DFT results

With rev-vdW-DF2, we obtain for N2 adsorbed on Co/Si-terminated CoSi(100) precovered with 15.4 Si per nm² (1.17 nm² cell) a N-N bond length within the adsorbate of 1.10 Å.